First-principles data

compound & space group & functional & E_f [eV atom⁻¹] \\
\hline
BaCd₂Ge₂ & I4/mmm, No. 139 & r²SCAN & -0.42 \\
SrNi₃Ge₂ & P6₃/mmc, No. 194 & LDA & -0.52 \\
NiZr2N2 & I4/mmm & r²SCAN & -1.56 \\
TlThNS & P3̄m1, No. 164 & HSE06 & -1.49 \\
PtSi₃P₂ & P1, No. 1 & r2SCAN+rVV10 & -0.46 \\
LuAlGeO₅ & Pbam, No. 55 & r²SCAN & -2.98 \\
Ba₂BiVO₆ & Cmc2₁, No. 36 & r²SCAN & -2.64 \\
LiSbS₂ & C2/c, No. 15 & HSE06 & -0.72 \\